Calculated properties

HISS gives a C dangling bond (backed by three Si, a C adatom over a second-layer C) with added Cl near the interface of SiO2 on the polar faces of 4H-SiC (0.4 Å into the amorphous SiO2 from interface 1, the Si face (0001) of 4H-SiC against SiO2) (remark: one site in one model; a lower structure may be missing; the passivant also bonds to other atoms; the defect moves or rebonds away from this site; the same calculation in HSE06 missed its lab check) an ε(+2/0) − E_VBM, 4H-SiC of 1.26 eV.